formula, symmetry, case, method, remark, result
K2 O9 W3, "P-3m1, #164", -, DFT-PBEsol, -, density 7.304 g/cm³; mean distance to the nearest neighbour 2.050 Å; lattice constant a 5.493 Å; lattice constant c 6.732 Å; mean distance from the K site to its 12 nearest neighbours 2.745 Å
InAlPSb, R3m, -1.2% biaxial strain in the (0001) plane, DFT-PBEsol, -, volume 27 Å³ per atom
Mo1 O10 Si1 V2, -, "2D sheet, uniaxial ΔL/L0 = +1.5% along the in-plane direction orthogonal to a shortest lattice vector", DFT-PBEsol, -, "energy relative to the unstrained cell 0.396 meV/atom; uniaxial stress, positive in tension 0.581 N/m"
Nb2WMoS8, Cm, -1.2% biaxial strain in the (100) plane, PBE+D3(BJ), -, "energy relative to the unstrained cell 4.607 meV/atom; mean in-plane stress, positive in tension -3.223 GPa"
Hf3 O8 Sn1, "P4/mmm, #123", with the lattice vectors of Hf3GeO8, DFT-PBE, -, calculated band gap 1.8 eV
NbSnS3Se, P3m1, -, DFT-r2SCAN, -, calculated band gap 0.0 eV
As2 Be2 Cu1, "P-3m1, #164", -, MACE-MPA-0 (machine-learned potential), -, lowest optical phonon at the zone centre (negative if imaginary) 83.76 cm⁻¹
ordered Li3SeCl0.5I0.5, "P4/mmm, #123", -, DFT-r2SCAN, doubtful: it includes the strain energy of another functional's geometry, formation energy -1.4 eV per atom